First-principles data

Compound	Space group	Case	Theory	Formation energy [eV atom⁻¹]	experiment
aluminum arsenate	No. 82	-	r2SCAN0	-2.22	AlAsO4 (P3121): formation enthalpy = -1431.1 kJ/mol (298.15 K)
Tl2HgO2	No. 58	-	r2SCAN+rVV10	-0.59	-
Be7P2N8	No. 216	-	DFT (PBE)	-0.91	-
VP2O7	P21	-	PBE+U	-2.51	-
K2BeTe2	Ibam	-	r2SCAN meta-GGA	-0.98	-
PrAuAs2	No. 64	-	r2SCAN meta-GGA	-0.87	-
K2CaPdF6	R-3	-	HSE06 hybrid DFT	-2.79	-
NaI4Br5	No. 82	-	DFT (PBE)	-0.34	-
BiCd2O2(AsO4)	No. 36	-	DFT (PBE)	-1.23	-
RuSn2	I4/mcm	-	r2SCAN meta-GGA	-0.09	-
AcAlCl6	No. 146	-	r2SCAN+rVV10	-2.31	-
Cs2MnO3	No. 74	-	r2SCAN+U	-1.74	-
Zr2CuIn8	No. 123	non-spin-polarized	r2SCAN meta-GGA	-0.20	-
LiCoWCl6	P2	-	r2SCAN+U	-1.22	-
Na2V3O6	No. 12	-	DFT (PBE)	-2.19	-
Cs4NaNi3O8	No. 38	-	r2SCAN meta-GGA	-1.21	-
RbScTi2O6	Cmcm	-	r2SCAN meta-GGA	-3.28	-
Gd2Fe6Be11	No. 166	-	r2SCAN meta-GGA	-0.03	-
YMnPd2	Fm-3m	-	r2SCAN meta-GGA	-0.65	-
Na4CuMn5O10	No. 12	-	r2SCAN meta-GGA	-1.91	-
Li4Ga3H12(BH4)	No. 6	-	r2SCAN meta-GGA	-0.19	-
CuGe4P3	No. 20	-	r2SCAN meta-GGA	-0.09	-
DyLuS3	No. 155	-	r2SCAN meta-GGA	-2.35	-
barium tellurite	No. 11	-	r2SCANh	-2.09	-